Simulation summary

PBEsol on HSE06 geometries gives substitutional osmium on the gallium site in zinc-blende GaP (F-43m) (charge 0, spin 1/2, about C3v symmetry, nucleus: P with 1 Os at 2.30 Å and 3 Ga at 2.37 Å, 2.3 Å from the atom with the most spin) (remark: the isotropic part lacks core polarization; in a test radical the isotropic part was over 25% off the all-electron value) an isotropic ³¹P hyperfine coupling constant of 80.5 MHz and a ³¹P anisotropic hyperfine coupling constant b (A∥ = a + 2b) of 29.4 MHz.
DD-PBE0 on HSE06 geometries predicts that F on O's site next to P on Si's site in HfSiO4 (I41/amd) (charge +1, spin 1/2, about Cs symmetry, nucleus: P with 3 O at 1.54 Å, part of the defect and with the most spin) (remark: this charge is never the stable one; the isotropic part lacks core polarization) has an isotropic ³¹P hyperfine coupling constant of 2452 MHz and a ³¹P anisotropic hyperfine coupling constant b (A∥ = a + 2b) of 176 MHz.
r2SCAN on HSE06 geometries gives substitutional chlorine on the carbon site neighboring substitutional phosphorus on the carbon site in 4H-SiC (4H polytype, charge -1, spin 1/2, on the hexagonal site of C and the quasi-cubic site of C, about C1 symmetry, nucleus: P with 4 Si at 2.10 to 2.15 Å, part of the defect, 4.85 Å from the atom with the most spin) (remark: probably depends on the cell's size; the isotropic part lacks core polarization) an isotropic ³¹P hyperfine coupling constant of -1.02 MHz and a ³¹P anisotropic hyperfine coupling constant b (A∥ = a + 2b) of 0.10 MHz.